DFT results

When Hf₅Ge₃(101̄0) [P6₃/mcm] grown on BeTe(110) [F4̄3m] is calculated with r2SCAN+rVV10 (remark: this method failed a lab check: work of separation), the work of separation is 1.65 J/m².
When Im-3m Na(110) on P63/mcm Mn5Ge3(10-10) is calculated with r2SCAN+rVV10, the work of separation is 1.22 J/m², the shortest distance across is 2.90 Å and the contact potential is -1.86 eV.
We ran r2SCAN+rVV10 with HSE06 band edges on Ga₂O₃(011̄2) [R3̄c] on a Ca₂Ta₂O₇(100) [Fd3̄m] substrate and found that its valence offset (film less substrate) is -2.03 eV and its conduction offset (film less substrate) is -1.11 eV.
When the (331) surface of Zn4SeS3 (P-43m) is calculated with DFT (r2SCAN), the surface energy is 0.68 J/m².
When F-43m ZnSe(110) on P-1 Nb2Se9(010) is calculated with r2SCAN+rVV10 with HSE06 band edges, the valence offset (film less substrate) is -0.163 eV and the conduction offset (film less substrate) is 0.690 eV.
When Pd₂Si(112̄1) [P6̄2m] grown on Ga₂O₃(011̄2) [R3̄c] is calculated with r2SCAN+rVV10, the shortest distance across is 1.68 Å and the interface dipole is 0.492 eV.
We ran a dielectric-dependent hybrid + spin-orbit coupling on KTaO3/SrHfO3 on KTaO3(001) and found that its hole barrier from the first layer into the second is 0.172 eV, its calculated first layer's gap is 3.77 eV and its calculated second layer's gap is 6.31 eV.
When a WC(101̄0) [P6̄m2]/MgMoO₄(110) [C2/m] stack is calculated with r2SCAN+rVV10 with HSE06 band edges (remark: this method failed a lab check: a barrier's change between two metals on one substrate), the electron barrier is 2.67 eV and the hole barrier is 2.45 eV.
We ran r2SCAN+rVV10 on P-3m1 CaCd2As2(10-11) on I4/mmm Ca4P2O(101) and found that its work of separation is 1.44 J/m², its shortest distance across is 2.33 Å and its interface dipole is 1.97 eV.
When Pm-3m PrCd(110) on Pnma SrY2O4(101) is calculated with r2SCAN+rVV10 (remark: this method failed a lab check: work of separation), the work of separation is 0.852 J/m².
When a VP(101̄0) [P6₃/mmc]/ZnTe(110) [F4̄3m] stack, coincidence cell 2 is calculated with r2SCAN+rVV10 with HSE06 band edges (remark: this method failed a lab check: a barrier's change between two metals on one substrate), the electron barrier is 1.13 eV and the hole barrier is 0.900 eV.
When Ti₅Si₄(100) [P4₁2₁2] grown on TiO₂(110) [P4₂/mnm] is calculated with r2SCAN+rVV10, the shortest distance across is 1.98 Å and the interface dipole is -1.22 eV.
We ran r2SCAN with HSE06 band edges on a Pt₃Lu gate on a-Al₂O₃ (remark: a learned potential made the glass; doubtful) and found that its hole barrier is 3.73 eV.
When Nb(110) [Im3̄m] grown on Ta₂O₅(100) [C2/c], coincidence cell 2 is calculated with r2SCAN+rVV10, the shortest distance across is 2.13 Å and the interface dipole is 0.145 eV.
When Ti₆O(0001) [P3̄1c] grown on CuBS₂(103) [I4̄2d] is calculated with r2SCAN+rVV10 (remark: this method failed a lab check: work of separation), the work of separation is 3.10 J/m².
We ran r2SCAN+rVV10 on Al(100) [Fm3̄m] grown on LaTe(100) [Fm3̄m] and found that its work of separation is 1.24 J/m², its shortest distance across is 3.09 Å and its contact potential is 1.57 eV.
We ran HSE06 + spin-orbit coupling on the In₀.₈₁₂₅Ga₀.₁₈₇₅As₀.₈₁₂₅Sb₀.₁₈₇₅/In₀.₆₈₇₅Al₀.₃₁₂₅As heterojunction (substrate: In₀.₈₁₂₅Al₀.₁₈₇₅As(001)) and found that its electron barrier from the first layer into the second is 0.354 eV, its hole barrier from the first layer into the second is 0.349 eV, its calculated first layer's gap is 0.192 eV and its calculated second layer's gap is 0.894 eV.
When P213 CoSi(110) on F-43m BN(110) is calculated with r2SCAN+rVV10 with HSE06 band edges (remark: this method failed a lab check: a barrier's change between two metals on one substrate), the electron barrier is 2.63 eV and the hole barrier is 3.16 eV.
When Ru₂Si in contact with CdS(0001̄) is calculated with DFT (r2SCAN), the interface energy is 1.46 J/m².
We ran r2SCAN+rVV10 on Dy(101̄0) [P6₃/mmc] grown on ZrGe₂(010) [Cmcm] and found that its work of separation is 3.40 J/m², its shortest distance across is 2.83 Å and its contact potential is -1.84 eV.
We ran r2SCAN+rVV10 on YF₃(010) [Pnma] grown on ScNiSb(110) [F4̄3m] and found that its work of separation is 0.725 J/m², its shortest distance across is 2.15 Å and its interface dipole is -0.342 eV.
When Sb₂Se₃(101) [Pnma] on a KYS₂(101̄4) [R3̄m] substrate is calculated with r2SCAN+rVV10 with HSE06 band edges, the valence offset (film less substrate) is 0.209 eV and the conduction offset (film less substrate) is -1.70 eV.
We ran r2SCAN+rVV10 on Fm-3m YN(100) on Pnma NdScO3(101) and found that its work of separation is 1.45 J/m², its shortest distance across is 2.23 Å and its interface dipole is 0.294 eV.
When Pm-3m CuAu3(111) on P63/mmc Cr2AlC(0001) is calculated with r2SCAN+rVV10, the work of separation is 4.07 J/m², the shortest distance across is 2.70 Å and the contact potential is 0.450 eV.